Task: estimate the the study of a defect (r2SCAN+rVV10, against HSE06's band edges) result for H_i in black orthorhombic CsPbI3.
Answer: energy of formation of the defect with the Fermi energy at the gap centre, in the growth limit that favours it 2.09 eV

Task: estimate the the study of a defect (r2SCAN, against HSE06's band edges) result for H_i in 2H-YCuO2 in #194.
Answer: energy of formation of the defect with the Fermi energy at the gap centre, in the growth limit that favours it 1.71 eV

Task: estimate the the study of a defect (r2SCAN+rVV10, against HSE06's band edges) result for H_i in BaLuInO4 in #62.
Answer: energy of formation of the defect with the Fermi energy at the gap centre, in the growth limit that favours it 0.58 eV and formation energy of H_i⁺ at the VBM relative to H2 gas -1.62 eV

Task: estimate the the study of a defect (r2SCAN+rVV10, against HSE06's band edges, with one trapped carrier's self-interaction removed) result for Te on I's site in NaSr8N4I5 in P-3m1.
Answer: energy of formation of the defect with the Fermi energy at the gap centre, in the growth limit that favours it 1.04 eV and acceptor-related emission peak energy 2.03 eV

Task: estimate the the study of a defect (r2SCAN+rVV10, against HSE06's band edges) result for As_Se in K4SnSe4 in #62.
Answer: energy of formation of the defect with the Fermi energy at the gap centre, in the growth limit that favours it 1.20 eV

Task: estimate the the study of a defect (r2SCAN+rVV10, against HSE06's band edges) result for H_i in CsCuZnS2 in #119.
Answer: energy of formation of the defect with the Fermi energy at the gap centre, in the growth limit that favours it 2.05 eV and formation energy of H_i⁺ at the VBM 0.71 eV

Q: What does the study of a defect (r2SCAN+rVV10, against HSE06's band edges, with one trapped carrier's self-interaction removed) give for interstitial H in Na2SnSe2 in Pnma?
A: The energy of formation of the defect with the Fermi energy at the gap centre, in the growth limit that favours it is 1.23 eV.

Q: What does the study of a defect (r2SCAN+rVV10, against HSE06's band edges) give for P_S in Y2TeS2 in #15?
A: The energy of formation of the defect with the Fermi energy at the gap centre, in the growth limit that favours it is 1.02 eV.